{"formula": "antipolar orthorhombic Pbca ZrO2 with a scandium cation fraction of 18.8% and a compensating oxygen-vacancy concentration of 4.69% of O sites", "case": "zero stress, one Zr26Sc6O61 special quasirandom structure (SQS)", "xc": "DFT (r2SCAN)", "remark": "not checked against measurements; a more distorted form of the stress-free polar phase is lower", "relative energy (polar Pca2_1 phase = 0) [meV per formula unit]": -24.7}
{"formula": "Sr-doped monoclinic Hf0.5Zr0.5O2 (P21/c) with Sr on 9.38% of cation sites and charge-compensating vacancies on 4.69% of O sites", "case": "zero stress, one Zr15Hf14Sr3O61 special quasirandom structure (SQS)", "xc": "DFT (LDA)", "remark": "not checked against measurements", "relative energy (polar Pca2_1 phase = 0) [meV per formula unit]": -18.8}
{"formula": "antipolar orthorhombic (Pbca) HfO2 with Zr on 50% of the cation sites, with the dopants filling adjacent cation planes in turn, normal to the polar phase's b axis", "case": "stress-free, Hf16Zr16O64 cell", "xc": "r2SCAN+rVV10", "remark": "not checked against measurements", "relative energy (polar Pca2_1 phase = 0) [meV per formula unit]": -16.6}
{"formula": "Y+Nb co-substituted ZrO2 with the tetragonal P42/nmc structure (cation-site fractions: 3.12% Y, 3.12% Nb)", "case": "zero stress, one Zr30YNbO64 special quasirandom structure (SQS)", "xc": "DFT (r2SCAN)", "remark": "the same calculation in r2SCAN+rVV10 missed its lab check", "relative energy (polar Pca2_1 phase = 0) [meV per formula unit]": 23.3}
{"formula": "In-doped monoclinic HfO2 (P21/c) with In on 18.8% of cation sites and charge-compensating vacancies on 4.69% of O sites", "case": "zero stress, one Hf26In6O61 special quasirandom structure (SQS)", "xc": "r2SCAN+rVV10", "remark": "not checked against measurements", "relative energy (polar Pca2_1 phase = 0) [meV per formula unit]": -35.7}
{"formula": "antipolar orthorhombic (Pbca) ZrO2 with Cr on 12.5% of the cation sites and compensating vacancies on 3.12% of the O sites", "case": "stress-free, one quasi-random Zr28Cr4O62 cell", "xc": "DFT (PBEsol)", "remark": "not checked against measurements", "relative energy (polar Pca2_1 phase = 0) [meV per formula unit]": -0.1}
{"formula": "Pbca Hf0.5Zr0.5O2 with 6.25% Y cation-site substitution, 1.56% compensating O-site vacancies and 3.12% uncompensated O-site vacancies", "case": "zero stress, one Hf15Zr15Y2O61 special quasirandom structure (SQS)", "xc": "DFT (PBEsol)", "remark": "not checked against measurements", "relative energy (polar Pca2_1 phase = 0) [meV per formula unit]": -10.2}
{"formula": "antipolar orthorhombic (Pbca) ZrO2 with Ce on 9.38% of the cation sites", "case": "stress-free, one quasi-random Zr29Ce3O64 cell", "xc": "DFT (PBEsol)", "remark": "not checked against measurements", "relative energy (polar Pca2_1 phase = 0) [meV per formula unit]": -5.6}
{"formula": "antipolar Hf0.5Zr0.5O2 (orthorhombic, Pbca, No. 61) with cation-site occupancies of 12.5% Y and 6.25% Ce and a compensating O-site vacancy fraction of 3.12%", "case": "zero stress, one Hf13Zr13Y4Ce2O62 special quasirandom structure (SQS)", "xc": "DFT (r2SCAN)", "remark": "not checked against measurements; the polar phase is strongly distorted; a more distorted form of the stress-free polar phase is lower", "relative energy (polar Pca2_1 phase = 0) [meV per formula unit]": 8.0}
{"formula": "Pbca ZrO2 with 6.25% Y cation-site substitution, 1.56% compensating O-site vacancies and 1.56% uncompensated O-site vacancies", "case": "zero stress, one Zr30Y2O62 special quasirandom structure (SQS)", "xc": "HSE06 on r2SCAN+rVV10 geometries", "remark": "not checked against measurements", "relative energy (polar Pca2_1 phase = 0) [meV per formula unit]": -1.6}
{"formula": "Gd-doped monoclinic ZrO2 (P21/c) with Gd on 6.25% of cation sites and charge-compensating vacancies on 1.56% of O sites", "case": "zero stress, one Zr30Gd2O63 special quasirandom structure (SQS)", "xc": "DFT (r2SCAN)", "remark": "not checked against measurements", "relative energy (polar Pca2_1 phase = 0) [meV per formula unit]": -38.8}
{"formula": "antipolar orthorhombic (Pbca) Hf0.5Zr0.5O2 with Sn on 6.25% of the cation sites and uncompensated vacancies on 1.56% of the O sites", "case": "stress-free, one quasi-random Hf15Zr15Sn2O63 cell", "xc": "DFT (LDA)", "remark": "not checked against measurements", "relative energy (polar Pca2_1 phase = 0) [meV per formula unit]": -10.5}
{"formula": "antipolar orthorhombic Pbca Hf0.5Zr0.5O2 with a samarium cation fraction of 12.5% and a compensating oxygen-vacancy concentration of 3.12% of O sites", "case": "zero stress, one Hf14Zr14Sm4O62 special quasirandom structure (SQS)", "xc": "DFT (r2SCAN)", "remark": "not checked against measurements; the polar phase is strongly distorted", "relative energy (polar Pca2_1 phase = 0) [meV per formula unit]": -1.6}
{"formula": "tetragonal (P42/nmc) HfO2 with Pb on 3.12% of the cation sites and compensating vacancies on 1.56% of the O sites", "case": "stress-free, one quasi-random Hf31PbO63 cell", "xc": "r2SCAN+rVV10", "remark": "this method missed its lab check; the tetragonal cell is distorted, and is tetragonal only on average", "relative energy (polar Pca2_1 phase = 0) [meV per formula unit]": 60.3}
{"formula": "t-phase (P42/nmc) ZrO2 with Ge dopants on 6.25% of cation sites filling adjacent cation planes in turn, planes normal to c in the polar phase", "case": "Zr30Ge2O64 cell at its equilibrium lattice parameters", "xc": "DFT (PBEsol)", "remark": "the same calculation in r2SCAN+rVV10 missed its lab check", "relative energy (polar Pca2_1 phase = 0) [meV per formula unit]": -22.7}
{"formula": "Y-doped monoclinic Hf0.5Zr0.5O2 (P21/c) with Y on 18.8% of cation sites and charge-compensating vacancies on 4.69% of O sites", "case": "zero stress, one Hf13Zr13Y6O61 special quasirandom structure (SQS)", "xc": "HSE06 on r2SCAN+rVV10 geometries", "remark": "not checked against measurements; the polar phase is strongly distorted; a more distorted form of the stress-free polar phase is lower", "relative energy (polar Pca2_1 phase = 0) [meV per formula unit]": -37.3}
{"formula": "Dy-doped monoclinic HfO2 (P21/c) with Dy on 6.25% of cation sites and charge-compensating vacancies on 1.56% of O sites", "case": "zero stress, one Hf30Dy2O63 special quasirandom structure (SQS)", "xc": "DFT (PBEsol)", "remark": "not checked against measurements", "relative energy (polar Pca2_1 phase = 0) [meV per formula unit]": -50.0}
{"formula": "indium and niobium co-doped HfO2, monoclinic P21/c polymorph, 6.25% and 6.25% of cation sites respectively", "case": "zero stress, one Hf28In2Nb2O64 special quasirandom structure (SQS)", "xc": "r2SCAN+rVV10", "remark": "not checked against measurements", "relative energy (polar Pca2_1 phase = 0) [meV per formula unit]": -36.4}
{"formula": "monoclinic (P21/c) Hf0.5Zr0.5O2 with Ga on 6.25% of the cation sites and Ta on 6.25% of the cation sites", "case": "stress-free, one quasi-random Hf14Zr14Ga2Ta2O64 cell", "xc": "DFT (LDA)", "remark": "not checked against measurements", "relative energy (polar Pca2_1 phase = 0) [meV per formula unit]": -41.0}
{"formula": "Pb-doped, O-deficient tetragonal HfO2 (P42/nmc) with Pb on 6.25% of cation sites and compensating vacancies on 3.12% of O sites", "case": "zero stress, one Hf30Pb2O62 special quasirandom structure (SQS)", "xc": "r2SCAN+rVV10", "remark": "this method missed its lab check; the tetragonal cell is distorted, and is tetragonal only on average", "relative energy (polar Pca2_1 phase = 0) [meV per formula unit]": 21.9}
{"formula": "lanthanum–cerium co-doped tetragonal ZrO2 (P42/nmc), on 6.25% and 3.12% of cation sites respectively, with 1.56% of O sites vacant as compensation", "case": "zero stress, one Zr29La2CeO63 special quasirandom structure (SQS)", "xc": "DFT (PBEsol)", "remark": "the same calculation in r2SCAN+rVV10 missed its lab check", "relative energy (polar Pca2_1 phase = 0) [meV per formula unit]": -6.5}
{"formula": "antipolar orthorhombic (Pbca) HfO2 with Cd on 9.38% of the cation sites and compensating vacancies on 4.69% of the O sites", "case": "stress-free, one quasi-random Hf29Cd3O61 cell", "xc": "DFT (r2SCAN)", "remark": "not checked against measurements", "relative energy (polar Pca2_1 phase = 0) [meV per formula unit]": -9.6}
{"formula": "monoclinic (P21/c) ZrO2 with Gd on 18.8% of the cation sites and compensating vacancies on 4.69% of the O sites", "case": "stress-free, one quasi-random Zr26Gd6O61 cell", "xc": "r2SCAN+rVV10", "remark": "not checked against measurements; the polar phase is strongly distorted; a more distorted form of the stress-free polar phase is lower", "relative energy (polar Pca2_1 phase = 0) [meV per formula unit]": -4.9}
{"formula": "antipolar Pbca-HfO2 with 12.5% of the host cations replaced by lanthanum and 12.5% by tantalum", "case": "zero stress, one Hf24La4Ta4O64 special quasirandom structure (SQS)", "xc": "r2SCAN+rVV10", "remark": "not checked against measurements; the polar phase is strongly distorted", "relative energy (polar Pca2_1 phase = 0) [meV per formula unit]": -9.5}